Computed values

## Au1 Mg2(103) (Pnma, No. 62)
r2SCAN results
surface energy γ: 0.96 J/m^2

## Ag2PdO2 (Immm), (015) surface
r²SCAN+rVV10 results
surface energy γ: 0.97 J/m^2

## Mo1 Ru2 Sc1(110) (Fm-3m, No. 225)
r²SCAN+rVV10 results
surface energy γ: 2.15 J/m^2

## Ba1 Ir1 Si3(112) (I4mm, No. 107)
PBE results
surface energy γ: 0.90 J/m^2

## RbCu4S4 (P-3m1), (0001) surface
PBE results
surface energy γ: 0.35 J/m^2

## Al1 La1 N2(101) (I-42d, No. 122)
r²SCAN+rVV10 results
surface energy γ: 1.41 J/m^2

## F5 H4 K1(111) (P4/nbm, No. 125), terminated at a different atomic plane
r²SCAN+rVV10 results
surface energy γ: 0.20 J/m^2

## Heusler Ru2TiSn (Fm-3m), (100) surface
r²SCAN+rVV10 results
surface energy γ: 2.96 J/m^2

## Ac3 Li2 Rh7(01-18) (R-3m, No. 166)
r2SCAN results
surface energy γ: 1.23 J/m^2

## Al5 Ca1 Cs1 Ge3(001) (P4mm, No. 99), terminated at a different atomic plane
PBE results
surface energy γ: 0.40 J/m^2

## B2 Ir3 Y1(10-10) (P6/mmm, No. 191)
r²SCAN+rVV10 results
surface energy γ: 2.66 J/m^2

## MgI (magnesium monoiodide) (P-3m1, No. 164), (01-13) face
r²SCAN+rVV10 results
surface energy γ: 0.18 J/m^2

## Ac1 P1 Pd1(110) (I41md, No. 109)
r2SCAN results
surface energy γ: 1.06 J/m^2

## fluorite-type AuIn2(111)
r²SCAN+rVV10 results
surface energy γ: 0.85 J/m^2

## Al2 Ca1 Ge2(10-11) (P-3m1, No. 164)
PBE results
surface energy γ: 0.54 J/m^2

## Ac1 B2 Ir3(001) (C2/m, No. 12)
r2SCAN results
surface energy γ: 1.35 J/m^2

## Ge1 Li1 Ru1 Sc1(331) (F-43m, No. 216)
r2SCAN results
surface energy γ: 1.09 J/m^2

## Lu2Os (I4/mmm), (001) surface
PBE results
surface energy γ: 0.69 J/m^2

## Ba3Pb5 (Cmcm), (111) surface
PBE results
surface energy γ: 0.36 J/m^2

## CdTeO4 (cadmium tellurate) (P21/c, No. 14), (010) face
r²SCAN+rVV10 results
surface energy γ: 1.25 J/m^2

## Cs1 Pt2 Si1(0001) (R-3m, No. 166), terminated at a different atomic plane
PBE results
surface energy γ: 0.55 J/m^2

## Cs1 Pt3(0001) (P63/mmc, No. 194)
PBE results
surface energy γ: 0.23 J/m^2

## SrS2 (strontium disulfide) (I4/mcm, No. 140), (112) face, terminated at a different atomic plane
r²SCAN+rVV10 results
surface energy γ: 0.73 J/m^2

## As2 Cu1 Mg2(0001) (P3m1, No. 156)
r2SCAN results
surface energy γ: 0.66 J/m^2